DFT results

Task: estimate the DFT (r2SCAN) result for LuIrO4 (space group C2/m).
Answer: magnetic moment 0.0 μB/atom

Q: What does DFT (r2SCAN) give for Cs7(CN)Br6 (space group P1)?
A: The magnetic moment is 0.0 μB/atom.

Q: What does DFT (r2SCAN) give for HfGe2N4 (space group C2/m)?
A: The magnetic moment is 0.0 μB/atom.

Task: estimate the r2SCAN+rVV10 result for LaMg2MnGaP4 (space group P21/c).
Answer: magnetic moment 0.0 μB/atom